DFT results

Calculations on orthorhombic Pbca (antipolar) HfO₂ doped with W at a 12.5% cation-site fraction, charge balanced by cation vacancies at a 6.25% cation-site fraction (stress-free, one quasi-random Hf26W4O64 cell) with DFT (PBEsol) (remark: not checked against measurements) yield a smallest of the three pseudocubic lattice parameters of 4.958 angstrom, an intermediate pseudocubic lattice constant of 5.043 angstrom and a longest pseudocubic lattice constant of 5.197 angstrom.
Calculations on the reaction MoCp(CO)(NO)* → MoCp(NO)* + CO* on Mo(321) with rev-vdW-DF2 (remark: this method missed its lab check; the barrier may be far too high, as the path may not begin at the reactant's lowest pose; only an estimate, as no saddle converged) yield an activation barrier relative to the adsorbed reactant of 0.52 eV.
Calculations on the dissociative attachment process e + BH(NH₂) → H⁻ + B(NH₂) in the gas phase with PBE0-D3(BJ)//ωB97X-D3(BJ) (remark: not checked against measurements) yield a thermochemical threshold at 0 K of 2.56 eV.
With PBEsol ΔSCF on HSE06+D3(BJ) geometries, we obtain for an O atom (bonded to 2 Hf at 1.94 to 1.99 Å with an angle of 110°; 0.0 Å from the defect's centre; 1.2 Å into the amorphous HfO2 from the interface) at an O dangling bond (backed by two Hf) (charge -1; 1.2 Å into the amorphous HfO2 from the interface) in a stack of amorphous HfO₂ on single-layer WS₂ (remark: atoms' shifts narrowly missed their lab check; one small model of the interface) an O 1s BE shift vs. the same atom without the defect of -2.32 eV, an O 1s core-level shift in the initial-state approximation, with respect to the same atom in the absence of the defect of -1.51 eV and a final-state contribution to the O 1s core-level shift relative to the same atom without the defect of -0.81 eV.
With hybrid DFT (HSE06), we obtain for an O vacancy (charge +1; the missing O was bonded to 3 Ga; nearest metals Ga at 1.7 Å, Ga at 2.0 Å, Ga at 2.8 Å, Ga at 3.1 Å and Ga at 3.4 Å) in amorphous Ga2O3 (remark: not checked against measurements; a learned potential made the glass; it may ionize in a larger cell) an energy relative to the average of the two neighboring charge states (positive if this form is never stable) of 1.42 eV.
Calculations on the ligand transfer F* + GeCl4 → Cl* + GeFCl3, which hands Cl to a top Si atom (originally bonded to 3 O and 1 F) on α-cristobalite SiO2(101) with 4.9 F per nm² (1.63 nm² cell) with ωB97M-V//r2SCAN+rVV10 with a CCSD(T) cluster correction (remark: not checked against measurements) yield an adsorption energy before reaction (negative if bound) of -0.38 eV, a reaction energy at infinite separation of both reactants and products of 0.65 eV, an energy change from the separated reactants to the products as adsorbed, desorption not included of 0.37 eV and a product desorption energy of 0.28 eV.
Calculations on the gas-phase reaction GaMe2Et → GaHMe2 + C2H4 with PBE0-D3(BJ) yield an imaginary frequency of the transition state (absolute value) of 720 cm-1, a transition-state C-H bond length (bond being broken) of 1.699 angstrom, a transition-state Ga-C bond length (bond being broken) of 2.178 angstrom and a d(Ga-H) of the forming bond in the transition state of 1.673 angstrom.
With r2SCAN with spin–orbit coupling + Boltzmann transport with a constant mean free path, we obtain for SnAgLi₂ (Fm3̄m, No. 225) (r2SCAN structure) (remark: the same calculation in r2SCAN missed its lab check; the lattice has imaginary phonons at 295 K in one or more functionals) an ordinary RH at 295 K (low-field limit, negative if electron-like) of 0.732 ×10⁻¹⁰ m³/C.
With PBEsol on r2SCAN geometries, we obtain for the recoil ejection of Cl from the surface of Si0.5Ge0.5(100)-(2×1), with one H on each dimer atom, then modified (added HCl: 4.9 per nm²) (kick along the outward normal to the Cl atom, which has 1 Cl-Si bond to the surface and is outermost, 1.22 nm² cell at 0 K) (remark: not checked against measurements) a vertical dissociation energy for removing a neutral chlorine atom at fixed geometry of 4.70 eV.
With PBE0-D3(BJ)//ωB97X-D3(BJ), we obtain for the Ba–O bond in gas-phase BaO (remark: not checked against measurements) a BDE at 0 K of 5.71 eV.
With PBEsol at r2SCAN's lattice, we obtain for a N antisite on the O site next to the O vacancy in disilicon dinitride oxide (Si₂N₂O) (Cmc2₁, No. 36) (charge -1, Cs symmetry) (remark: the structure may be metastable in r2SCAN) a mean N–Si distance (defect N to 2 Si neighbours) of 1.633 angstrom.
Calculations on an ordered monolayer of the thiol C11H24OS (R-SH → RS* + ½ H2, R = 11-hydroxyundecyl) on clean TiN(100) surface (4.48 molecules per nm², 2 per cell) with BEEF-vdW on rev-vdW-DF2 geometries (remark: this kind of calculation missed its lab check; such changes were mostly too negative) yield a work function shift relative to the uncoated surface of 1.03 eV.
With harmonic transition-state theory on r2SCAN+rVV10//rev-vdW-DF2, we obtain for Mo(NH₂)Cl₄* dissociation to Mo(NH)Cl₄* and H* on the Mo/N termination of β-Mo₂N(001) (remark: the same calculation in rev-vdW-DF2 missed its lab check on barriers) a log10(k_rev/s⁻¹) at 300 °C, per site at unit coverages of 1.4.
Calculations on the gas-phase dissociation NiCl(OH)⁺ → NiCl + OH⁺ with ωB97M-V//ωB97X-D3(BJ) (remark: not checked against measurements; an electronic state is unsure) yield an E_diss at 0 K of 5.70 eV.
With HSE06-D3(BJ)//r2SCAN+rVV10, we obtain for the etch reaction ZnO(s) + 2 HCl(g) + PEt3(g) → ZnCl2(PEt3)(g) + H2O(g) of bulk ZnO (P63mc) (remark: only r2SCAN+rVV10 has a lab check's verdict) a net reaction energy per atom removed of -1.29 eV.
Calculations on the elementary step SiH₃N(CH₃)₂* + * → SiH₂N(CH₃)₂* + H* on tetragonal WSi₂(112) with Si termination with rev-vdW-DF2 (remark: not checked against measurements) yield a reaction energy with each species adsorbed separately of -1.08 eV.
Calculations on an O atom (bonded to 4 Zn; 3.08 Å from the defect) at an O vacancy holding one H (charge +1; as H on metal; the missing O was bonded to 4 Zn; nearest metals Zn at 1.8 Å, Zn at 1.9 Å, Zn at 1.9 Å, Zn at 2.7 Å and Ga at 3.8 Å) in non-crystalline Ga-Zn oxide of metal composition Ga:Zn = 1:5 with LAK on r2SCAN geometries (remark: such values missed their lab check; a learned potential made the glass; the sign means little, as η is near 1) yield a nuclear quadrupole coupling constant C_Q of ¹⁷O of -1.68 MHz.
With HISS, we obtain for interstitial H next to interstitial N in 4H-SiC (P63mc) (net spin 1 μB at charge +1 and 0 μB at charge 0) (remark: such values missed their lab check) a FWHM at 0 K of the luminescence from electron capture by a centre of charge +1 of 0.54 eV.
Calculations on an O atom (bonded to 3 In at 2.14 to 2.19 Å) in amorphous In-Ga-Zn oxide (In:Ga:Zn = 4:1:1) (defect-free, quenched sample 4) with HSE06 on r2SCAN geometries (remark: such values missed their lab check; a learned potential made the glass) yield a nuclear quadrupole coupling constant C_Q of ¹⁷O of -1.87 MHz.
Calculations on the gas-phase reaction GaH3(NH2Me) → GaH3 + MeNH2 with PBE0-D3(BJ) (remark: this method missed its lab check) yield a bond dissociation enthalpy, ΔH_298 of 98.5 kJ/mol and an entropy of reaction at 298 K and 1 bar of 137 J/(mol K).
With DFT (r2SCAN), we obtain for an O atom (bonded to 2 Ga and 1 Zn; 3.44 Å from the defect) at interstitial H (charge -1; as H on metal; nearest metals In at 1.7 Å, Zn at 3.2 Å, Ga at 3.4 Å, Ga at 3.7 Å and Zn at 3.8 Å) in a-InGaZnO₄ at a low density of 4.75 g/cm³ (remark: such values missed their lab check; a learned potential made the glass; usually not the lowest form at this charge) a nuclear quadrupole coupling constant C_Q of ¹⁷O of 4.48 MHz and an electric-field-gradient (EFG) asymmetry η of 0.29.
Calculations on the ReCl₄ + HCl abstraction channel of the gas-phase H + ReCl₅ reaction with r2SCAN-D4//ωB97X-D3(BJ) (remark: the same calculation in ωB97M-V missed its lab check on transition metals' reaction enthalpies; strong spin-orbit coupling is left out) yield a ΔrH(298 K) of -147.0 kJ/mol.
With optB88-vdW//rev-vdW-DF2, we obtain for CH₂CCH₂* dissociation to CH₂CCH* + H* over ε-TaN(101̄1) with N termination (remark: the same calculation in rev-vdW-DF2 missed its lab check) an activation barrier relative to the adsorbed reactant of 0.43 eV and a transition-state energy relative to the gas-phase reactant of -2.96 eV.
With hybrid DFT (HSE06), we obtain for an O vacancy near the interface of SiO₂-on-Si(001) (structure model 2) (0.3 Å into the amorphous SiO2 from interface 1, total charge +1, reaction: among the atoms of Si-H-Si, a step that breaks Si-H and forms Si-Si and O-H) (remark: one path at one site in one model; not checked against measurements) an energy change of the reaction (products minus reactants) of 0.90 eV.